| crystal | space group | case | functional | result |
|---|---|---|---|---|
| orthorhombic NaLi₃ZrSe₂S₂ | #35 | - | r2SCAN0+SOC | calculated minimum vertical band gap 4.998 eV; optical transition energy (median) 7.836 eV |
| monoclinic Y₄SiO₈ | #12 | P = 3 GPa | r²SCAN | calculated minimum vertical band gap 4.264 eV |
| monoclinic Sr₂CaTi₃O₉ | #6 | - | r2SCANh | calculated minimum vertical band gap 3.467 eV |
| tetragonal BeMgGe₂As₄ | #121 | - | HSE06 | calculated minimum vertical band gap 0.574 eV |